{"compound": "Co3Pd", "space_group": "Pmmn", "method": "DFT (LDA)", "density of states within about 0.2 eV of the Fermi level [states/eV per atom]": 0.804, "spin polarisation near the Fermi level [%]": -60.53, "largest spin moment on one atom [μB]": 1.678}
{"compound": "V3NiN", "space_group": "Pm-3m", "system": "at the lattice parameters of V3PtN", "method": "DFT (PBEsol)", "mean distance to the nearest neighbour [Å]": 2.105, "mean distance from the Ni site to its 12 nearest neighbours [Å]": 2.749}
{"compound": "URe2", "space_group": "P63/mmc", "method": "PBEsol+SOC", "density of states within about 0.4 eV of the Fermi level [states/eV per atom]": 1.804}
{"compound": "SrLa4Mg", "space_group": "P4/mmm", "method": "DFT (PBEsol)", "volume [Å³ per atom]": 35.1}
{"compound": "RbAsBr4", "space_group": "C2", "method": "SevenNet-l3i5 (machine-learned potential)", "volume [Å³ per atom]": 41.9}
{"compound": "Bi2O3", "space_group": "P-421c", "method": "HSEsol", "computed band gap [eV]": 2.55, "experiment": "band gap 2.58 eV (β, tetragonal)"}
{"compound": "ordered Ca3Sn0.5Si0.5O", "space_group": "P4/mmm", "system": "under biaxial strain of -1.2% in the (110) plane", "method": "DFT (PBEsol)", "energy relative to the unstrained cell [meV/atom]": 2.938, "mean in-plane stress, positive in tension [GPa]": -1.810}
{"compound": "CrMn8", "space_group": "I4/mmm", "method": "DFT (r2SCAN)", "remark": "doubtful: a missing or small moment may come from starting with too little spin, or none", "energy of formation [eV per atom]": 0.54}
{"compound": "TlCrO2Cl2", "space_group": "Pmm2", "system": "(100)-layered antiferromagnetic order", "method": "rVV10", "net moment [μB per atom]": 0.00}
{"compound": "Ag2HgSiS4", "space_group": "Pmn21", "method": "MGGAC", "onset of strong absorption (10 per μm) [eV]": 2.988, "reflectance at 589 nm [%]": 19.96, "refractive index at 589 nm": 2.611, "extinction coefficient at 589 nm": 0.098, "refractive index at 193 nm": 2.321, "extinction coefficient at 193 nm": 1.447}
{"compound": "Sc2Hg3Sb4", "space_group": "P-43m", "system": "uniaxially strained by +2.4% along [110]", "method": "DFT (r2SCAN)", "density [g/cm³]": 6.776, "mean distance to the nearest neighbour [Å]": 2.857, "shortest distance from Sc to its first shell of neighbours [Å]": 2.851, "longest distance from Sc to its first shell of neighbours [Å]": 2.874, "mean transverse strain [%]": -0.920}
{"compound": "Sc2Pd11AuIn2", "space_group": "I4/mmm", "method": "PET-OMat-S (machine-learned potential)", "bulk modulus [GPa]": 139}
{"compound": "RuIr8", "space_group": "I4/mmm", "method": "MACE-MPA-0 (machine-learned potential)", "energy of formation [eV per atom]": -0.02}
{"compound": "AgCu5Sn2", "space_group": "Pmm2", "method": "TPSS", "remark": "doubtful: it includes the strain energy of another functional's geometry", "energy of formation [eV per atom]": -0.01}
{"compound": "Ag2PbSiSe2Te2", "space_group": "C2", "method": "hybrid DFT (HSE06)", "mean distance from the Pb site to its 4 nearest neighbours [Å]": 3.125}
{"compound": "PdPbI6", "space_group": "R-3m", "system": "under biaxial strain of +1.5% in the (0001) plane", "method": "DFT (r2SCAN)", "energy relative to the unstrained cell [meV/atom]": 0.947, "mean in-plane stress, positive in tension [GPa]": 0.218}